{"compound": "Co1 Mo3", "space_group": "Pm-3n", "method": "MACE-MPA-0 (machine-learned potential)", "lowest optical phonon at the zone centre (negative if imaginary) [cm⁻¹]": 105.9}
{"compound": "Br3 Sn1 Tl1", "space_group": "R-3", "system": "on the lattice of TlSnCl3", "method": "r²SCAN+rVV10", "lowest optical phonon at the zone centre (negative if imaginary) [cm⁻¹]": 32.93}